According to r2SCAN meta-GGA, the (0001) surface of CdPtS3 in R-3 has a valence band maximum below the vacuum level of 6.04 eV.

At the r2SCAN meta-GGA level, the (100) surface of PbSc2O4 in Pnma shows a valence band maximum below the vacuum level of 4.97 eV.

According to r2SCAN meta-GGA, a (111)-oriented surface of Sc₂Ti₂O₇ in C2/m has a valence band maximum below the vacuum level of 6.93 eV.

At the r2SCAN+rVV10 level, a (0001)-oriented surface of Al₂SbTe in P3̄m1 shows a valence band maximum below the vacuum level of 4.70 eV.

At the r2SCAN meta-GGA level, the (100) surface of MgTa2S4 in Pnnm shows a valence band maximum below the vacuum level of 2.73 eV.

At the DFT (PBEsol) level, a (110)-oriented surface of CoScTe in F4̄3m (nonmagnetic calculation) shows a valence band maximum below the vacuum level of 3.62 eV.

According to r2SCAN+rVV10, a (101̄1)-oriented surface of InGe₂O₆ in P3̄1m has a valence band maximum below the vacuum level of 7.80 eV.

According to r2SCAN meta-GGA, a (112̄0)-oriented surface of CdGa₄As₄S in R3m has a valence band maximum below the vacuum level of 5.34 eV.

According to r2SCAN meta-GGA, a (001)-oriented surface of PbO in P4/nmm has a valence band maximum below the vacuum level of 4.40 eV.

According to r2SCAN meta-GGA, a (010)-oriented surface of ZnAl₃As₃Se in Pmn2₁ has a valence band maximum below the vacuum level of 5.46 eV.

At the r2SCAN+rVV10 level, the (0001) surface of MgZnP2S6 in P-31c shows a valence band maximum below the vacuum level of 6.60 eV.

According to r2SCAN meta-GGA, the (011) surface of LuCuZnAs2 in Pnma has a valence band maximum below the vacuum level of 4.08 eV.